{"formula": "Mo₃Pt₄Co", "sg": "Cmm2", "xc": "vdW-DF", "enthalpy of formation [eV/atom]": -0.14}
{"formula": "Ba₂SnO₂S₂", "sg": "P2₁/m", "xc": "MACE-MPA-0 (machine-learned potential)", "enthalpy of formation [eV/atom]": -1.88}
{"formula": "BaPbNCl", "sg": "Pmm2", "xc": "rVV10", "enthalpy of formation [eV/atom]": -0.71}
{"formula": "Co₅Cu₄", "sg": "I4/mmm", "xc": "PET-OMat-S (machine-learned potential)", "enthalpy of formation [eV/atom]": 0.13}
{"formula": "Ba₃PdO₄", "sg": "R-3c", "xc": "r²SCAN", "enthalpy of formation [eV/atom]": -2.15}
{"formula": "Sc₁₀Sb₃As₅Te₂", "sg": "Amm2", "xc": "r2SCAN-L", "remark": "doubtful: it includes the strain energy of another functional's geometry", "enthalpy of formation [eV/atom]": -1.30}
{"formula": "Cu₄Co₈Sn₃Si", "sg": "R-3m", "xc": "SevenNet-l3i5 (machine-learned potential)", "enthalpy of formation [eV/atom]": 0.00}
{"formula": "ZrSi₅CGe₅", "sg": "P3m1", "xc": "GGA-PBEsol", "enthalpy of formation [eV/atom]": 0.31}